[DFT-HSE06] AgNaCl2 (space group R-3m, no. 166): computed band gap = 4.10 eV
[DFT-r2SCAN] YCu3Pd4O12 (space group Im-3): computed band gap = 0.00 eV
[DFT-HSE06] K3CaMg2H9 (space group P-3m1): computed band gap = 4.33 eV
[DFT-HSE06] C2H14CuF8N2O4V2 (space group P-1, no. 2): computed band gap = 3.45 eV
[DFT-HSE06] Li3Pm2DyTe6 (space group C2/m) (remark: 4f levels left out): computed band gap = 1.40 eV
[DFT-HSE06] CoFeP6 (space group C2/m, no. 12): computed band gap = 0.00 eV
[DFT-r2SCAN] PtGe4 (space group Ccce, no. 68): computed band gap = 0.00 eV
[DFT-HSE06] NbBiSe (space group C2/m, no. 12): computed band gap = 0.00 eV
[DFT-HSE06] HgBaBr4 (space group I41/a, no. 88): computed band gap = 3.49 eV
[DFT-HSE06] ZrTiMoO6 (space group Pc): computed band gap = 1.34 eV
[DFT-HSE06] La4N2Te3 (space group C2/m): computed band gap = 1.39 eV
[DFT-r2SCAN] Rh2Zr3Mg (space group P4mm, no. 99): computed band gap = 0.00 eV
[DFT-HSE06] Co3NiCa4Si8O24 (space group P1, no. 1): computed band gap = 4.75 eV
[DFT-r2SCAN] SrAlP2O8 (space group P-3m1, no. 164): computed band gap = 0.00 eV
[DFT-HSE06] BaMn2O8 (space group Fddd, no. 70): computed band gap = 2.28 eV
[DFT-HSE06] NiNdO2 (space group P4/mmm, no. 123) (remark: 4f levels left out): computed band gap = 0.00 eV